Simulation summary

Ge3Bi2S6 (R3m); r2SCAN+rVV10; lattice constant a: 3.811 Å; lattice constant c: 60.34 Å; density: 5.437 g/cm³; mean distance to the nearest neighbour: 2.618 Å
1T-hafnium diselenide, +1% uniaxial strain along [0001]; r2SCAN+D3(BJ); lattice constant a: 3.743 Å; lattice constant c: 6.260 Å; density: 7.355 g/cm³; mean distance to the nearest neighbour: 2.663 Å; shortest distance from Se to its first shell of neighbours: 2.663 Å; longest distance from Se to its first shell of neighbours: 2.663 Å; vs experiment: unstrained HfSe2 (CdI2 type, P-3m1): a = 3.748 Å; unstrained HfSe2 (P-3m1): density 7.46 g/cm³